DFT results

## C12H13BrO3 (space group P21)
r²SCAN+rVV10 shifted to the HSE06 gap results
refractive index (589 nm, 32° from c): 1.72
RI at 589 nm (along b): 1.78
refractive index at 589 nm for light polarized at 22° to a: 1.79

## Fe2GeO5 (space group #63)
r²SCAN+U shifted to the HSE06 gap results
refractive index at 589 nm for light polarized along a: 2.17
RI at 589 nm (along b): 2.19
c-axis refractive index at 589 nm: 2.13

## AuKTe3 (space group #15)
r²SCAN+rVV10 shifted to the HSE06 gap results
refractive index at 589 nm for light polarized at 35° to a: 3.34
RI at 589 nm (along b): 3.89
refractive index (589 nm, 44° from c): 5.17

## C12H14N4O5 (space group P-1)
r²SCAN+rVV10 shifted to the HSE06 gap results
refractive index at 589 nm for light polarized along a: 1.53
refractive index at 589 nm in a direction 47° from the b axis: 1.88
refractive index (589 nm, 37° from c): 2.10

## Y2Zr2O7 (space group P21)
r²SCAN shifted to the HSE06 gap results
refractive index at 589 nm for light polarized at 36° to a: 2.02
refractive index (589 nm, 44° from c): 2.02
RI at 589 nm (along b): 2.08

## CrSnAsO6 (space group P42nm)
r²SCAN+U shifted to the HSE06 gap results
no(589 nm): 2.03
c-axis refractive index at 589 nm: 2.15

## LiLaC2O6 (space group #15)
r²SCAN shifted to the HSE06 gap results
refractive index (589 nm, 7° from c): 1.61
RI at 589 nm (along b): 1.74
index of refraction at 589 nm approximately perpendicular to the bc-plane: 1.76

## C13H15Cl2NO (space group #4)
r²SCAN+rVV10 shifted to the HSE06 gap results
refractive index at 589 nm for light polarized at 3° to a: 1.70
RI at 589 nm (along b): 1.73
refractive index approximately perpendicular to (001) at a wavelength of 589 nm: 1.78